Experiment gives AlCuO2 (delafossite, R-3m) a thermal conductivity of 3.5 W/(m K) (298 K, bulk material). At the Boltzmann equation in r2SCAN+U level, 2H-AlCuO2 (temperature: 300, grain: 20) shows a Tr(κ_ph)/3 at 300 K from the phonon Boltzmann equation at the r2SCAN+U level of 63.10 W m⁻¹ K⁻¹, a smallest principal value of the lattice thermal conductivity tensor at 300 K from the Boltzmann transport equation with r²SCAN+U of 54.93 W m⁻¹ K⁻¹, a lattice thermal conductivity anisotropy κ_max/κ_min at 300 K (r2SCAN+U, BTE) of 1.45, a mean phonon Γ/ω at 300 K (r2SCAN+U BTE) of 1.39 %, a relative contribution of phonon coherences to the lattice thermal conductivity at 300 K (BTE, r2SCAN+U) of 0.42 % and a κ_l,avg at T = 300 K and grain size d = 20 nm from r²SCAN+U of 16.5 W m⁻¹ K⁻¹.
According to Boltzmann equation in r2SCAN+U, KCuO2 (space group Pmmm) (temperature: 300) has a Tr(κ_ph)/3 at 300 K from the phonon Boltzmann equation at the r2SCAN+U level of 13.14 W m⁻¹ K⁻¹, a lattice thermal conductivity along the least conductive direction at 300 K (r2SCAN+U) of 3.61 W m⁻¹ K⁻¹, a maximum-to-minimum directional phonon thermal conductivity ratio at 300 K from r²SCAN+U of 8.5, a mean phonon Γ/ω (r2SCAN+U, 300 K) of 2.2 % and a relative contribution of phonon coherences to the lattice thermal conductivity at 300 K (BTE, r2SCAN+U) of 1.89 %.
Experimentally, Cr2O3 (R-3c) has a thermal conductivity of 7.5 W/(m K) (ceramic). According to Boltzmann equation in r2SCAN+U, α-Cr2O3 (temperature: 300, grain: 20) (remark: without scattering by spins) has a Tr(κ_ph)/3 at 300 K from the phonon Boltzmann equation at the r2SCAN+U level of 58.24 W m⁻¹ K⁻¹, a smallest principal value of the lattice thermal conductivity tensor at 300 K from the Boltzmann transport equation with r²SCAN+U of 53.80 W m⁻¹ K⁻¹, a lattice thermal conductivity anisotropy κ_max/κ_min at 300 K (r2SCAN+U, BTE) of 1.25 and a κ_l,avg at T = 300 K and grain size d = 20 nm from r²SCAN+U of 12.7 W m⁻¹ K⁻¹.
According to Boltzmann equation in r2SCAN+U, VMg2O3 (space group #71) (temperature: 300, grain: 20) (remark: without scattering by spins) has a Tr(κ_ph)/3 at 300 K from the phonon Boltzmann equation at the r2SCAN+U level of 34.84 W m⁻¹ K⁻¹, a smallest principal value of the lattice thermal conductivity tensor at 300 K from the Boltzmann transport equation with r²SCAN+U of 30.96 W m⁻¹ K⁻¹, a lattice thermal conductivity anisotropy κ_max/κ_min at 300 K (r2SCAN+U, BTE) of 1.26 and a κ_l,avg at T = 300 K and grain size d = 20 nm from r²SCAN+U of 11.2 W m⁻¹ K⁻¹.
According to Boltzmann equation in r2SCAN+U, Al2Ni2Ge2O9 (space group #165) (temperature: 300) (remark: without scattering by spins) has a Tr(κ_ph)/3 at 300 K from the phonon Boltzmann equation at the r2SCAN+U level of 16.28 W m⁻¹ K⁻¹, a lattice thermal conductivity along the least conductive direction at 300 K (r2SCAN+U) of 14.9 W m⁻¹ K⁻¹ and a lattice thermal conductivity anisotropy κ_max/κ_min at 300 K (r2SCAN+U, BTE) of 1.29.
According to Boltzmann equation in r2SCAN+U, WSnO4 (space group #52) (temperature: 300) has a Tr(κ_ph)/3 at 300 K from the phonon Boltzmann equation at the r2SCAN+U level of 1.91 W m⁻¹ K⁻¹, a smallest principal value of the lattice thermal conductivity tensor at 300 K from the Boltzmann transport equation with r²SCAN+U of 1.72 W m⁻¹ K⁻¹, a lattice thermal conductivity anisotropy κ_max/κ_min at 300 K (r2SCAN+U, BTE) of 1.23, a mean phonon Γ/ω at 300 K (r2SCAN+U BTE) of 6.46 % and a relative contribution of phonon coherences to the lattice thermal conductivity at 300 K (BTE, r2SCAN+U) of 30.07 %.
At the Boltzmann equation in r2SCAN+U level, GaNi2RbO6 (space group #12) (temperature: 300) shows a Tr(κ_ph)/3 at 300 K from the phonon Boltzmann equation at the r2SCAN+U level of 12.28 W m⁻¹ K⁻¹, a lattice thermal conductivity along the least conductive direction at 300 K (r2SCAN+U) of 1.83 W m⁻¹ K⁻¹, a maximum-to-minimum directional phonon thermal conductivity ratio at 300 K from r²SCAN+U of 9.7, a mean phonon Γ/ω (r2SCAN+U, 300 K) of 0.9 % and a relative contribution of phonon coherences to the lattice thermal conductivity at 300 K (BTE, r2SCAN+U) of 1.51 %.
At the Boltzmann equation in r2SCAN+U level, Cu4AgNa3O8 (space group #12) (temperature: 300) shows a Tr(κ_ph)/3 at 300 K from the phonon Boltzmann equation at the r2SCAN+U level of 10.28 W m⁻¹ K⁻¹, a lattice thermal conductivity along the least conductive direction at 300 K (r2SCAN+U) of 2.39 W m⁻¹ K⁻¹, a maximum-to-minimum directional phonon thermal conductivity ratio at 300 K from r²SCAN+U of 10.8, a mean phonon Γ/ω (r2SCAN+U, 300 K) of 2.1 % and a relative contribution of phonon coherences to the lattice thermal conductivity at 300 K (BTE, r2SCAN+U) of 5.00 %.
At the Boltzmann equation in r2SCAN+U level, CuBO2 (space group #119) (temperature: 300, grain: 20) shows a Tr(κ_ph)/3 at 300 K from the phonon Boltzmann equation at the r2SCAN+U level of 93.32 W m⁻¹ K⁻¹, a smallest principal value of the lattice thermal conductivity tensor at 300 K from the Boltzmann transport equation with r²SCAN+U of 53.76 W m⁻¹ K⁻¹, a lattice thermal conductivity anisotropy κ_max/κ_min at 300 K (r2SCAN+U, BTE) of 2.10, a mean phonon Γ/ω at 300 K (r2SCAN+U BTE) of 0.66 %, a relative contribution of phonon coherences to the lattice thermal conductivity at 300 K (BTE, r2SCAN+U) of 0.27 % and a κ_l,avg at T = 300 K and grain size d = 20 nm from r²SCAN+U of 27.4 W m⁻¹ K⁻¹.
At the Boltzmann equation in r2SCAN+U level, NiHgO2 (space group #166) (temperature: 300) (remark: without scattering by spins) shows a Tr(κ_ph)/3 at 300 K from the phonon Boltzmann equation at the r2SCAN+U level of 21.41 W m⁻¹ K⁻¹, a lattice thermal conductivity along the least conductive direction at 300 K (r2SCAN+U) of 17.25 W m⁻¹ K⁻¹ and a maximum-to-minimum directional phonon thermal conductivity ratio at 300 K from r²SCAN+U of 1.7.
At the Boltzmann equation in r2SCAN+U level, MnBeO2 (space group #122) (temperature: 300, grain: 20) (remark: without scattering by spins) shows a Tr(κ_ph)/3 at 300 K from the phonon Boltzmann equation at the r2SCAN+U level of 22.83 W m⁻¹ K⁻¹, a smallest principal value of the lattice thermal conductivity tensor at 300 K from the Boltzmann transport equation with r²SCAN+U of 19.66 W m⁻¹ K⁻¹, a lattice thermal conductivity anisotropy κ_max/κ_min at 300 K (r2SCAN+U, BTE) of 1.24 and a κ_l,avg at T = 300 K and grain size d = 20 nm from r²SCAN+U of 6.5 W m⁻¹ K⁻¹.
According to Boltzmann equation in r2SCAN+U, CuNaO2 (space group #12) (temperature: 300) has a Tr(κ_ph)/3 at 300 K from the phonon Boltzmann equation at the r2SCAN+U level of 18.55 W m⁻¹ K⁻¹, a lattice thermal conductivity along the least conductive direction at 300 K (r2SCAN+U) of 5.91 W m⁻¹ K⁻¹, a maximum-to-minimum directional phonon thermal conductivity ratio at 300 K from r²SCAN+U of 6.8, a mean phonon Γ/ω (r2SCAN+U, 300 K) of 1.8 % and a relative contribution of phonon coherences to the lattice thermal conductivity at 300 K (BTE, r2SCAN+U) of 1.15 %.
At the Boltzmann equation in r2SCAN+U level, V3In2Ag3O12 (space group #230) (temperature: 300) shows a Tr(κ_ph)/3 at 300 K from the phonon Boltzmann equation at the r2SCAN+U level of 1.10 W m⁻¹ K⁻¹, a smallest principal value of the lattice thermal conductivity tensor at 300 K from the Boltzmann transport equation with r²SCAN+U of 1.10 W m⁻¹ K⁻¹, a lattice thermal conductivity anisotropy κ_max/κ_min at 300 K (r2SCAN+U, BTE) of 1.00 and a mean phonon Γ/ω (r2SCAN+U, 300 K) of 5.9 %.
At the Boltzmann equation in r2SCAN+U level, Cu2La2O5 (space group #33) (temperature: 300) (remark: without scattering by spins) shows a Tr(κ_ph)/3 at 300 K from the phonon Boltzmann equation at the r2SCAN+U level of 4.88 W m⁻¹ K⁻¹, a smallest principal value of the lattice thermal conductivity tensor at 300 K from the Boltzmann transport equation with r²SCAN+U of 4.19 W m⁻¹ K⁻¹ and a lattice thermal conductivity anisotropy κ_max/κ_min at 300 K (r2SCAN+U, BTE) of 1.43.
According to Boltzmann equation in r2SCAN+U, NiBiO3 (space group #2) (temperature: 300) (remark: without scattering by spins) has a Tr(κ_ph)/3 at 300 K from the phonon Boltzmann equation at the r2SCAN+U level of 3.20 W m⁻¹ K⁻¹, a smallest principal value of the lattice thermal conductivity tensor at 300 K from the Boltzmann transport equation with r²SCAN+U of 2.63 W m⁻¹ K⁻¹ and a lattice thermal conductivity anisotropy κ_max/κ_min at 300 K (r2SCAN+U, BTE) of 1.47.
According to Boltzmann equation in r2SCAN+U, VTiTlO5 (space group #33) (temperature: 300) has a Tr(κ_ph)/3 at 300 K from the phonon Boltzmann equation at the r2SCAN+U level of 0.82 W m⁻¹ K⁻¹, a smallest principal value of the lattice thermal conductivity tensor at 300 K from the Boltzmann transport equation with r²SCAN+U of 0.75 W m⁻¹ K⁻¹, a lattice thermal conductivity anisotropy κ_max/κ_min at 300 K (r2SCAN+U, BTE) of 1.21, a mean phonon Γ/ω (r2SCAN+U, 300 K) of 5.0 % and a relative coherence contribution to the lattice thermal conductivity at 300 K (r2SCAN+U) of 74 %.